Simulation summary

ωB97M-V//ωB97X-D3(BJ) gives the gas-phase dissociation SnMe2(NH2)⁻ → SnMe2 + NH2⁻ (remark: not checked against measurements) an E_diss at 0 K of 3.06 eV.
ωB97M-V//ωB97X-D3(BJ) gives the unimolecular decomposition ZrF2(OH)⁻ → F⁻ + ZrF(OH) in vacuum (remark: not checked against measurements; a ground state's spin is unsure) an E_diss at 0 K of 4.36 eV.
ωB97M-V//ωB97X-D3(BJ) predicts that the gas-phase dissociation Mg(NEt2)(OH)⁺ → Mg(NEt2)⁺ (rearranged) + OH (remark: not checked against measurements) has an E_diss at 0 K of 4.07 eV.
ωB97M-V//ωB97X-D3(BJ) gives the gas-phase dissociation Mo(O)MeCl⁺ → MoMeCl + O⁺ (remark: not checked against measurements) an E_diss at 0 K of 11.86 eV.
ωB97M-V//ωB97X-D3(BJ) gives the gas-phase dissociation Mo(NtBu)F⁺ → Mo(NtBu) + F⁺ (remark: not checked against measurements; a ground state's spin is unsure) an E_diss at 0 K of 16.16 eV.
ωB97M-V//ωB97X-D3(BJ) gives the gas-phase dissociation Me2NNH2⁺ → NMe2 + NH2⁺ (parent molecule: 1,1-dimethylhydrazine) (remark: not checked against measurements) an E_diss at 0 K of 6.53 eV.
ωB97M-V//ωB97X-D3(BJ) predicts that the gas-phase dissociation Rh(CO)(N2)⁺ → Rh(CO) + N2⁺ (remark: not checked against measurements) has an E_diss at 0 K of 9.15 eV.
ωB97M-V//ωB97X-D3(BJ) predicts that the gas-phase dissociation CuCl⁻ → Cu⁻ + Cl (remark: not checked against measurements) has an E_diss at 0 K of 3.98 eV.